Calculated properties

## RhPdAs, (100) film, about 8 Å thick (on the ordered crystal's own axes), with Cu for the outermost Rh
HSE06 results
density of states within about 0.2 eV of the Fermi level: 0.373 states/eV per atom

## Tl2PbZrS4 [C2/c, no. 15], neutral Tl antisite on the Zr site, supercell of 32 atoms
r²SCAN results
calculated widest gap near the Fermi level: 0.672 eV
calculated gap between filled and empty levels: 0.000 eV

## Sc3RhGaAl2Ge2 [Amm2, no. 38]
HSE12 results
density of states within about 0.4 eV of the Fermi level: 0.224 states/eV per atom

## ScPd5As [P4/mmm]
r²SCAN results
density of states within about 0.4 eV of the Fermi level: 0.241 states/eV per atom

## La3ScO6 [Amm2, no. 38], N replacing O (next to 2 Sc), on 1 of 18 sublattice sites
HSE06 results
calculated widest gap near the Fermi level: 2.290 eV
calculated gap between filled and empty levels: 2.290 eV
net spin moment of the cell: 1 μB
largest spin moment on one atom: 0.705 μB

## ScZrTiAl [P4/nmm]
GGA-PBEsol results
bulk modulus: 92 GPa

## HfVO4 [P2/c], (010) surface, 15.3 Å film
GGA-PBEsol results
density of states within about 0.2 eV of the Fermi level: 0.428 states/eV per atom
spin polarisation near the Fermi level: 99.93 %
largest spin moment on one atom: 0.900 μB

## half-Heusler ZrRuSb
AM05 results
density of states within about 0.4 eV of the Fermi level: 1.123 states/eV per atom

## 6R-TaSe2 [R3m, no. 160], Ge replacing Se (site 1 of 4), on 1 of 16 sublattice sites
rVV10 results
remark: doubtful: the cells may differ in a second way, such as a distortion that only some of them made, so their differences needn't come from the stated change
density of states within about 0.4 eV of the Fermi level: 0.577 states/eV per atom

## In2AlGaSe6 [P1, no. 1]
LDA results
hole mass (harmonic mean over directions): 0.329 m_e

## Nb7Fe6 μ phase
MACE-MPA-0 (machine-learned potential) results
lowest optical phonon at the zone centre (negative if imaginary): 73.22 cm⁻¹

## D022 VPt3 [I4/mmm], Zr substituting for Pt (site 2 of 2), 1 in 27
r²SCAN results
substitution energy: -1.39 eV

## Ag3BiSe4 [I-42m, no. 121], Na replacing Ag (site 1 of 2), on 1 of 12 sublattice sites
HSE06 results
density of states within about 0.4 eV of the Fermi level: 0.168 states/eV per atom

## La3Cu4Al4 [I-43m]
TM results
remark: doubtful: it includes the strain energy of another functional's geometry
formation energy: -0.29 eV per atom

## AlGaSe3 [Cc]
GGA-PBEsol results
formation energy: -0.67 eV per atom

## Zr6C5O [C2/m, no. 12], neutral vacant C site (site 2 of 3), pure-element reservoirs, 36-atom supercell
TM results
remark: doubtful: it includes the strain energy of another functional's geometry
formation energy: 1.64 eV